Computed values

Within HSE, tetragonal Au5 Ge1 In1 in No. 123 (remark: doubtful: it includes the strain energy of another functional's geometry) is found to have a ΔH_f of -0.03 eV/atom.
Within SevenNet-l3i5 (machine-learned potential), hexagonal Al3 Co1 Ge2 Sc3 in No. 189 ((10-10)-plane biaxial strain: +1%) (remark: without LO-TO splitting) is found to have a top zone-centre optical mode of 378 cm-1.
hexagonal Ba1 Cu1 Sb1 in No. 187 was studied in vdW-DF2 (remark: without LO-TO splitting), where its top zone-centre optical mode equals 134 cm-1.
RbIn2ClBr2 in I4/mmm was studied in GGA-PBEsol, where its average volume per atom equals 34.6 A^3/atom.
Within HSE, triclinic Cu1 Nb2 O1 S5 in No. 1 is found to have a density of states within about 0.4 eV of the Fermi energy of 0.189 states/eV per atom and an E_mix (ref. CuNb2O6 and CuNb2S6, both P-1) of 35.22 meV atom⁻¹.
orthorhombic O1 Sr1 Te1 Zn1 in No. 36 was studied in TPSSh, where its calculated band-gap energy equals 2.51 eV.
Within PET-OMat-S (machine-learned potential), SnPb2SiO8 in C2/m (remark: without LO-TO splitting) is found to have a top zone-centre optical mode of 687 cm-1.
alpha-lead(II) oxide in No. 129 ((110)-plane biaxial strain: +1.5%) was studied in DFT-LDA, where its lowest q = 0 optical phonon frequency ν_opt (minus sign if imaginary) equals 83.69 cm-1.
Within HSE, orthorhombic Al2 Ir6 Zn3 Zr1 in No. 71 ((100)-plane biaxial strain: +0.75%) is found to have a density of states within about 0.4 eV of the Fermi energy of 0.177 states/eV per atom, an energy relative to the unstrained structure of 2.130 meV atom⁻¹ and a mean biaxial stress (tension positive) of 3.136 GPa.
tetragonal As1 Cu4 in No. 87 was studied in PET-OMAD-S (machine-learned potential), where its C44 equals 38.28 GPa, its Voigt-Reuss-Hill Poisson ratio ν_VRH equals 0.402, its polycrystalline P-wave velocity equals 4.272 km/s, its v_t (polycrystal) equals 1.730 km/s and its Debye temperature from elastic wave velocities equals 252.3 K.
orthorhombic lithium orthoniobate (Li3NbO4) in No. 44 was studied in HSE06+BSE, where its E_B of the lowest-lying direct exciton equals 1.371 eV, its E_opt (first bright exciton) equals 3.741 eV and its refractive index n at 589 nm with electron-hole interaction equals 1.667.
Within r²SCAN, tetragonal Ge1 Ni1 Pd1 in No. 129 is found to have a density of states within about 0.2 eV of the Fermi energy of 0.161 states/eV per atom.